First-principles data

Ni₃IrGe₂ (No. 26), neutral missing Ge atom (v_Ge) (next to 4 Ir and 5 Ni), simulation box of 24 atoms by optB88-vdW -> density of states N(E) averaged over approximately EF ± 0.4 eV 0.702 states/eV per atom
Al₂IrRu₃Ti₂ (No. 123) by DFT-r2SCAN -> density of states N(E) averaged over approximately EF ± 0.4 eV 0.310 states/eV per atom
InMgLi₂ (No. 225), (110)-oriented surface, d_slab = 11.7 Å by rMS-RPBEl (remark: doubtful: it includes the strain energy of another functional's geometry) -> surface energy σ 0.67 J/m2
NbCrN (P4/nmm), neutral Nb vacancy, 24-atom cell by DFT-r2SCAN -> density of states N(E) averaged over approximately EF ± 0.4 eV 0.414 states/eV per atom
ZnSc₄N₃ (No. 194), Fe substitutional on Zn (Fe_Zn), doped with 25% iron by DFT-r2SCAN (remark: doubtful: the run may have ended in a false, metastable or unconverged electronic or spin state) -> spin polarization near the Fermi level -4.69 %, net spin magnetic moment per cell 1.438 Bohr magnetons
FeSr₂O₃F (No. 107), neutral missing F atom (v_F), simulation box of 28 atoms by DFT-PBEsol -> net spin magnetic moment per cell 1 Bohr magnetons, largest local magnetic moment (spin contribution) 3.354 Bohr magnetons
Co₂FeW (No. 123), Mo substitutional on W (Mo_W), 1 in every 8 substituted by DFT-PBEsol -> substitution energy E_sub 0.16 eV
GaIrGe₂ (No. 63), (110)-oriented surface, d_slab = 3.6 Å by MACE-MPA-0 (machine-learned potential) -> surface energy σ 0.81 J/m2